First-principles data

crystal; system; functional; remark; result
gaseous Rh(CO)(N2); name: carbonyl(dinitrogen)rhodium; G0W0@ωB97X-D3(BJ)//ωB97X-D3(BJ); not checked against measurements; "vertical ionization energy from occupied level 7 (counted from the HOMO, degenerate levels as one) 15.0 eV; vertical ionization energy from occupied level 8 (counted from the HOMO, degenerate levels as one) 15.8 eV; vertical ionization energy from occupied level 9 (counted from the HOMO, degenerate levels as one) 16.8 eV; vertical ionization energy from occupied level 10 (counted from the HOMO, degenerate levels as one) 17.3 eV; vertical ionization energy from occupied level 11 (counted from the HOMO, degenerate levels as one) 18.8 eV; vertical ionization energy from occupied level 12 (counted from the HOMO, degenerate levels as one) 20.4 eV"
gaseous Ge(OMe); name: methoxogermanium; G0W0@ωB97X-D3(BJ)//ωB97X-D3(BJ); not checked against measurements; "vertical ionization energy from occupied level 7 (counted from the HOMO, degenerate levels as one) 15.6 eV; vertical ionization energy from occupied level 8 (counted from the HOMO, degenerate levels as one) 17.2 eV; vertical ionization energy from occupied level 9 (counted from the HOMO, degenerate levels as one) 22.4 eV; vertical ionization energy from occupied level 10 (counted from the HOMO, degenerate levels as one) 30.7 eV"
gaseous CBrI2; name: bromodiiodomethyl radical; G0W0@ωB97X-D3(BJ)//ωB97X-D3(BJ); not checked against measurements; "vertical ionization energy from occupied level 7 (counted from the HOMO, degenerate levels as one) 11.0 eV; vertical ionization energy from occupied level 8 (counted from the HOMO, degenerate levels as one) 12.4 eV; vertical ionization energy from occupied level 9 (counted from the HOMO, degenerate levels as one) 13.4 eV; vertical ionization energy from occupied level 10 (counted from the HOMO, degenerate levels as one) 13.9 eV; vertical ionization energy from occupied level 11 (counted from the HOMO, degenerate levels as one) 14.1 eV; vertical ionization energy from occupied level 12 (counted from the HOMO, degenerate levels as one) 14.4 eV"
gaseous Cr(CO)4(NMe3); name: tetracarbonyl(trimethylamine)chromium; G0W0@ωB97X-D3(BJ)//ωB97X-D3(BJ); not checked against measurements; "vertical ionization energy from occupied level 7 (counted from the HOMO, degenerate levels as one) 13.9 eV; vertical ionization energy from occupied level 8 (counted from the HOMO, degenerate levels as one) 14.4 eV; vertical ionization energy from occupied level 9 (counted from the HOMO, degenerate levels as one) 14.4 eV; vertical ionization energy from occupied level 10 (counted from the HOMO, degenerate levels as one) 14.7 eV; vertical ionization energy from occupied level 11 (counted from the HOMO, degenerate levels as one) 14.9 eV; vertical ionization energy from occupied level 12 (counted from the HOMO, degenerate levels as one) 14.9 eV"
gaseous Zr(SiH3)(OMe)3; name: trimethoxo(silyl)zirconium; G0W0@ωB97X-D3(BJ)//ωB97X-D3(BJ); not checked against measurements; "vertical ionization energy from occupied level 7 (counted from the HOMO, degenerate levels as one) 15.5 eV; vertical ionization energy from occupied level 8 (counted from the HOMO, degenerate levels as one) 15.7 eV; vertical ionization energy from occupied level 9 (counted from the HOMO, degenerate levels as one) 15.7 eV; vertical ionization energy from occupied level 10 (counted from the HOMO, degenerate levels as one) 16.6 eV; vertical ionization energy from occupied level 11 (counted from the HOMO, degenerate levels as one) 22.0 eV; vertical ionization energy from occupied level 12 (counted from the HOMO, degenerate levels as one) 30.1 eV"
gaseous FeH(CO); name: carbonylhydridoiron; G0W0@ωB97X-D3(BJ)//ωB97X-D3(BJ); not checked against measurements; "vertical ionization energy from occupied level 7 (counted from the HOMO, degenerate levels as one) 16.0 eV; vertical ionization energy from occupied level 8 (counted from the HOMO, degenerate levels as one) 16.1 eV; vertical ionization energy from occupied level 9 (counted from the HOMO, degenerate levels as one) 16.3 eV; vertical ionization energy from occupied level 10 (counted from the HOMO, degenerate levels as one) 19.4 eV; vertical ionization energy from occupied level 11 (counted from the HOMO, degenerate levels as one) 35.2 eV"
gaseous GeEt; name: ethylgermanium; G0W0@ωB97X-D3(BJ)//ωB97X-D3(BJ); not checked against measurements; "vertical ionization energy from occupied level 7 (counted from the HOMO, degenerate levels as one) 14.2 eV; vertical ionization energy from occupied level 8 (counted from the HOMO, degenerate levels as one) 15.3 eV; vertical ionization energy from occupied level 9 (counted from the HOMO, degenerate levels as one) 15.4 eV; vertical ionization energy from occupied level 10 (counted from the HOMO, degenerate levels as one) 15.9 eV; vertical ionization energy from occupied level 11 (counted from the HOMO, degenerate levels as one) 20.4 eV; vertical ionization energy from occupied level 12 (counted from the HOMO, degenerate levels as one) 24.1 eV"
gaseous triaz; name: the neutral radical of the 1,3-diisopropyltriazenido ligand; G0W0@ωB97X-D3(BJ)//ωB97X-D3(BJ); not checked against measurements; "vertical ionization energy from occupied level 7 (counted from the HOMO, degenerate levels as one) 12.5 eV; vertical ionization energy from occupied level 8 (counted from the HOMO, degenerate levels as one) 12.7 eV; vertical ionization energy from occupied level 9 (counted from the HOMO, degenerate levels as one) 13.6 eV; vertical ionization energy from occupied level 10 (counted from the HOMO, degenerate levels as one) 13.9 eV; vertical ionization energy from occupied level 11 (counted from the HOMO, degenerate levels as one) 13.9 eV; vertical ionization energy from occupied level 12 (counted from the HOMO, degenerate levels as one) 14.6 eV"
gaseous Ta(OMe)3; name: trimethoxotantalum; G0W0@ωB97X-D3(BJ)//ωB97X-D3(BJ); not checked against measurements; "vertical ionization energy from occupied level 7 (counted from the HOMO, degenerate levels as one) 16.4 eV; vertical ionization energy from occupied level 8 (counted from the HOMO, degenerate levels as one) 22.2 eV; vertical ionization energy from occupied level 9 (counted from the HOMO, degenerate levels as one) 30.5 eV"
gaseous HfCpMe3; name: (cyclopentadienyl)trimethylhafnium; G0W0@ωB97X-D3(BJ)//ωB97X-D3(BJ); not checked against measurements; "vertical ionization energy from occupied level 7 (counted from the HOMO, degenerate levels as one) 13.8 eV; vertical ionization energy from occupied level 8 (counted from the HOMO, degenerate levels as one) 14.1 eV; vertical ionization energy from occupied level 9 (counted from the HOMO, degenerate levels as one) 17.9 eV; vertical ionization energy from occupied level 10 (counted from the HOMO, degenerate levels as one) 18.3 eV; vertical ionization energy from occupied level 11 (counted from the HOMO, degenerate levels as one) 21.1 eV; vertical ionization energy from occupied level 12 (counted from the HOMO, degenerate levels as one) 22.9 eV"
gaseous GaMe(nBu); name: butyl(methyl)gallium; G0W0@ωB97X-D3(BJ)//ωB97X-D3(BJ); not checked against measurements; "vertical ionization energy from occupied level 7 (counted from the HOMO, degenerate levels as one) 13.2 eV; vertical ionization energy from occupied level 8 (counted from the HOMO, degenerate levels as one) 13.7 eV; vertical ionization energy from occupied level 9 (counted from the HOMO, degenerate levels as one) 14.6 eV; vertical ionization energy from occupied level 10 (counted from the HOMO, degenerate levels as one) 15.8 eV; vertical ionization energy from occupied level 11 (counted from the HOMO, degenerate levels as one) 18.9 eV; vertical ionization energy from occupied level 12 (counted from the HOMO, degenerate levels as one) 20.8 eV"
gaseous SbHCl; name: chlorohydridoantimony; G0W0@ωB97X-D3(BJ)//ωB97X-D3(BJ); not checked against measurements; "vertical ionization energy from occupied level 7 (counted from the HOMO, degenerate levels as one) 17.7 eV; vertical ionization energy from occupied level 8 (counted from the HOMO, degenerate levels as one) 18.5 eV; vertical ionization energy from occupied level 9 (counted from the HOMO, degenerate levels as one) 24.9 eV"
gaseous RhCp(CO)(SMe2); name: carbonyl(cyclopentadienyl)(dimethyl sulfide)rhodium; G0W0@ωB97X-D3(BJ)//ωB97X-D3(BJ); not checked against measurements; "vertical ionization energy from occupied level 7 (counted from the HOMO, degenerate levels as one) 10.6 eV; vertical ionization energy from occupied level 8 (counted from the HOMO, degenerate levels as one) 12.3 eV; vertical ionization energy from occupied level 9 (counted from the HOMO, degenerate levels as one) 12.9 eV; vertical ionization energy from occupied level 10 (counted from the HOMO, degenerate levels as one) 13.3 eV; vertical ionization energy from occupied level 11 (counted from the HOMO, degenerate levels as one) 13.8 eV; vertical ionization energy from occupied level 12 (counted from the HOMO, degenerate levels as one) 14.5 eV"
gaseous Nb(O)HEt2; name: diethylhydridooxoniobium; G0W0@ωB97X-D3(BJ)//ωB97X-D3(BJ); not checked against measurements; "vertical ionization energy from occupied level 7 (counted from the HOMO, degenerate levels as one) 13.2 eV; vertical ionization energy from occupied level 8 (counted from the HOMO, degenerate levels as one) 13.9 eV; vertical ionization energy from occupied level 9 (counted from the HOMO, degenerate levels as one) 14.9 eV; vertical ionization energy from occupied level 10 (counted from the HOMO, degenerate levels as one) 15.8 eV; vertical ionization energy from occupied level 11 (counted from the HOMO, degenerate levels as one) 15.9 eV; vertical ionization energy from occupied level 12 (counted from the HOMO, degenerate levels as one) 20.2 eV"
gaseous AsH(OMe); name: hydrido(methoxo)arsenic; G0W0@ωB97X-D3(BJ)//ωB97X-D3(BJ); not checked against measurements; "vertical ionization energy from occupied level 7 (counted from the HOMO, degenerate levels as one) 15.5 eV; vertical ionization energy from occupied level 8 (counted from the HOMO, degenerate levels as one) 15.6 eV; vertical ionization energy from occupied level 9 (counted from the HOMO, degenerate levels as one) 15.8 eV; vertical ionization energy from occupied level 10 (counted from the HOMO, degenerate levels as one) 19.2 eV; vertical ionization energy from occupied level 11 (counted from the HOMO, degenerate levels as one) 20.0 eV; vertical ionization energy from occupied level 12 (counted from the HOMO, degenerate levels as one) 22.8 eV"
gaseous IrI(CO)3; name: tricarbonyliodoiridium; G0W0@ωB97X-D3(BJ)//ωB97X-D3(BJ); not checked against measurements; "vertical ionization energy from occupied level 7 (counted from the HOMO, degenerate levels as one) 11.6 eV; vertical ionization energy from occupied level 8 (counted from the HOMO, degenerate levels as one) 15.5 eV; vertical ionization energy from occupied level 9 (counted from the HOMO, degenerate levels as one) 16.5 eV; vertical ionization energy from occupied level 10 (counted from the HOMO, degenerate levels as one) 17.0 eV; vertical ionization energy from occupied level 11 (counted from the HOMO, degenerate levels as one) 17.3 eV; vertical ionization energy from occupied level 12 (counted from the HOMO, degenerate levels as one) 18.1 eV"
gaseous AgS; name: silver monosulfide; G0W0@ωB97X-D3(BJ)//ωB97X-D3(BJ); not checked against measurements; "vertical ionization energy from occupied level 7 (counted from the HOMO, degenerate levels as one) 13.4 eV; vertical ionization energy from occupied level 8 (counted from the HOMO, degenerate levels as one) 19.4 eV; vertical ionization energy from occupied level 9 (counted from the HOMO, degenerate levels as one) 20.6 eV"
gaseous RhCl2; name: rhodium dichloride; G0W0@ωB97X-D3(BJ)//ωB97X-D3(BJ); not checked against measurements; "vertical ionization energy from occupied level 7 (counted from the HOMO, degenerate levels as one) 12.3 eV; vertical ionization energy from occupied level 8 (counted from the HOMO, degenerate levels as one) 12.5 eV; vertical ionization energy from occupied level 9 (counted from the HOMO, degenerate levels as one) 12.7 eV; vertical ionization energy from occupied level 10 (counted from the HOMO, degenerate levels as one) 14.3 eV; vertical ionization energy from occupied level 11 (counted from the HOMO, degenerate levels as one) 14.4 eV; vertical ionization energy from occupied level 12 (counted from the HOMO, degenerate levels as one) 15.5 eV"
gaseous Ir(MeCp)(C4H6); name: (butadiene)(methylcyclopentadienyl)iridium; G0W0@ωB97X-D3(BJ)//ωB97X-D3(BJ); not checked against measurements; "vertical ionization energy from occupied level 7 (counted from the HOMO, degenerate levels as one) 12.7 eV; vertical ionization energy from occupied level 8 (counted from the HOMO, degenerate levels as one) 12.8 eV; vertical ionization energy from occupied level 9 (counted from the HOMO, degenerate levels as one) 13.0 eV; vertical ionization energy from occupied level 10 (counted from the HOMO, degenerate levels as one) 13.5 eV; vertical ionization energy from occupied level 11 (counted from the HOMO, degenerate levels as one) 14.0 eV; vertical ionization energy from occupied level 12 (counted from the HOMO, degenerate levels as one) 14.6 eV"
gaseous Ta(NtBu)F3; name: (tert-butylimido)trifluorotantalum; G0W0@ωB97X-D3(BJ)//ωB97X-D3(BJ); not checked against measurements; "vertical ionization energy from occupied level 7 (counted from the HOMO, degenerate levels as one) 15.3 eV; vertical ionization energy from occupied level 8 (counted from the HOMO, degenerate levels as one) 15.5 eV; vertical ionization energy from occupied level 9 (counted from the HOMO, degenerate levels as one) 15.9 eV; vertical ionization energy from occupied level 10 (counted from the HOMO, degenerate levels as one) 16.1 eV; vertical ionization energy from occupied level 11 (counted from the HOMO, degenerate levels as one) 16.4 eV; vertical ionization energy from occupied level 12 (counted from the HOMO, degenerate levels as one) 18.1 eV"
gaseous RhH(CO)2; name: dicarbonylhydridorhodium; G0W0@ωB97X-D3(BJ)//ωB97X-D3(BJ); not checked against measurements; "vertical ionization energy from occupied level 7 (counted from the HOMO, degenerate levels as one) 16.2 eV; vertical ionization energy from occupied level 8 (counted from the HOMO, degenerate levels as one) 16.7 eV; vertical ionization energy from occupied level 9 (counted from the HOMO, degenerate levels as one) 19.1 eV; vertical ionization energy from occupied level 10 (counted from the HOMO, degenerate levels as one) 19.4 eV; vertical ionization energy from occupied level 11 (counted from the HOMO, degenerate levels as one) 35.2 eV"
gaseous VS2; name: vanadium disulfide; G0W0@ωB97X-D3(BJ)//ωB97X-D3(BJ); not checked against measurements; "vertical ionization energy from occupied level 7 (counted from the HOMO, degenerate levels as one) 10.2 eV; vertical ionization energy from occupied level 8 (counted from the HOMO, degenerate levels as one) 10.4 eV; vertical ionization energy from occupied level 9 (counted from the HOMO, degenerate levels as one) 10.6 eV; vertical ionization energy from occupied level 10 (counted from the HOMO, degenerate levels as one) 10.6 eV; vertical ionization energy from occupied level 11 (counted from the HOMO, degenerate levels as one) 10.9 eV; vertical ionization energy from occupied level 12 (counted from the HOMO, degenerate levels as one) 11.0 eV"
gaseous Mn(OAc); name: (acetato)manganese; G0W0@ωB97X-D3(BJ)//ωB97X-D3(BJ); not checked against measurements; "vertical ionization energy from occupied level 7 (counted from the HOMO, degenerate levels as one) 13.2 eV; vertical ionization energy from occupied level 8 (counted from the HOMO, degenerate levels as one) 13.4 eV; vertical ionization energy from occupied level 9 (counted from the HOMO, degenerate levels as one) 13.7 eV; vertical ionization energy from occupied level 10 (counted from the HOMO, degenerate levels as one) 13.9 eV; vertical ionization energy from occupied level 11 (counted from the HOMO, degenerate levels as one) 14.3 eV; vertical ionization energy from occupied level 12 (counted from the HOMO, degenerate levels as one) 14.6 eV"
gaseous Mo(dmae)2; name: bis(2-dimethylaminoethoxo)molybdenum; G0W0@ωB97X-D3(BJ)//ωB97X-D3(BJ); "not checked against measurements; a ground state's spin is unsure"; "vertical ionization energy from occupied level 7 (counted from the HOMO, degenerate levels as one) 8.7 eV; vertical ionization energy from occupied level 8 (counted from the HOMO, degenerate levels as one) 9.3 eV; vertical ionization energy from occupied level 9 (counted from the HOMO, degenerate levels as one) 9.5 eV; vertical ionization energy from occupied level 10 (counted from the HOMO, degenerate levels as one) 9.7 eV; vertical ionization energy from occupied level 11 (counted from the HOMO, degenerate levels as one) 9.9 eV; vertical ionization energy from occupied level 12 (counted from the HOMO, degenerate levels as one) 10.9 eV"